Computed values

RPBE//rev-vdW-DF2 run on reaction RuOF4(g) + 2 NH3(g) → Ru(s) + N2(g) + H2O(g) + 4 HF(g) (remark: this method missed its lab check, putting depositions too far uphill) finished: electronic energy change of the reaction, ΔE = -2.98 eV, reaction free energy ΔG(T = 200 °C, pi = 1 bar for each gas) = -5.10 eV, reaction free energy ΔG(T = 300 °C, pi = 1 bar for each gas) = -5.50 eV, reaction free energy ΔG(T = 400 °C, pi = 1 bar for each gas) = -5.91 eV
PBEsol ΔSCF on r²SCAN+rVV10 geometries run on hydroxylated m-HfO₂(1̄11) with terminal and bridging OH coverages of 2.3 and 2.3 nm⁻², surface Hf atom (bonded to 6 O, and to O of the adsorbate; 1.5 Å below the adsorbate-free surface's top heavy atom) beside intact adsorbed Hf(MeCp)2Me(OMe), adsorption density 0.76 nm⁻² (remark: its lab check passed, but had no case like this; its calibration, in a metal, may not carry over; less sure for a transition metal in a compound) finished: EB(Hf 4f7/2) (adsorbate-free surface E_vac = 0, calibrated to one experimental line) = 21.04 eV